DFT results

[HSE06] ScTaAu8 (P4/m) (remark: doubtful): mixing energy relative to TaAu4 and ScAu4 in the I4/m structure = -30.06 meV/atom